DFT results

[r²SCAN] La₃AcSi₄O₁₃ in P1̄: heat of formation = -3.4 eV atom⁻¹